Computed values

formula	symmetry	case	theory	remark	result
TiSiO4	Cmmm	neutral Ti vacancy, 24-atom cell	mBJ	doubtful	total spin moment m_s of the cell 4 μ_B
H₂Cd₂O₂BrCl	No. 156	S replacing Br (SBr), 25% S	PBEsol	doubtful	total spin moment m_s of the cell 0.375 μ_B; maximum atom-resolved spin moment 0.178 μ_B